When the reaction [C4H7O]* + Ru(chd)(CO)3 → [C4H7O]Ru(chd)(CO)2* + CO (Ru(chd)(CO)3 = tricarbonyl(1,3-cyclohexadiene)ruthenium) at a full inhibitor layer of butanal (bound by butanal → C4H7O* + ½ H2; 3.8 per nm²) on Ru(0001) (clean surface) (supercell area of 1.57 nm²) is calculated with rev-vdW-DF2//r²SCAN+rVV10 (remark: not checked against measurements), the final-state energy with products adsorbed, relative to reactants at infinite separation is 1.28 eV and the reaction energy from the separated reactants to the separated products is 1.29 eV. We ran rev-vdW-DF2 on the reaction CH3C(O)2CHC(C)O* + O* → CH3C(O)2CC(C)O* + OH* on Mo(110) (remark: not checked against measurements) and found that its ΔE_r (each adsorbed species calculated separately) is 1.37 eV.